The reaction [C6H6N]* + InMe3 → Me* + [C6H6N]InMe2 (InMe3 = trimethylindium) at a full inhibitor layer of aniline (bound by aniline + OH* → C6H6N* + H2O; 4.2 per nm²), less one molecule per cell, on a-HfO2 (6.7 OH/nm²) (1.19 nm² cell, gas at 10 Pa) was studied in transition-state theory on r2SCAN+rVV10 (remark: not checked against measurements; from a constrained structure, not a true saddle; one patch of a glass that a learned potential made; the products lie above the transition state; with estimated vibrations), where its log10(r_net / s⁻¹) per site at 150 °C, competing reactions neglected equals -7.2, its log10(r_net / s⁻¹) per site at 250 °C, competing reactions neglected equals -5.4 and its log10(r_net / s⁻¹) per site at 350 °C, competing reactions neglected equals -4.8.